Simulation summary

GGA-PBEsol predicts that the band of the O-C stretch of CH2 bonded to C and O (mixed with the C-C stretch of CH3 bonded to C; one mode per cell) at the reacting site after the step O-H* + SiMe3(OEt) → O-SiMe2(OEt)* + CH4 on a-SiO₂ surface at a coverage of 4.1 OH/nm² (1.5 nm² cell) (remark: such values missed their lab check in r2SCAN+rVV10; one small patch, and a learned potential made the glass; the product may have lower forms) has a wave number (harmonic) of 1040 cm-1.